Computed values

crystal; symmetry; functional; result
MgCu2Be3; R3m; r2SCAN; magnetic moment 0.00 μ_B/atom
rhombohedral SnP3 (tin triphosphide); R-3m; PBE; formation energy per atom -0.04 eV/atom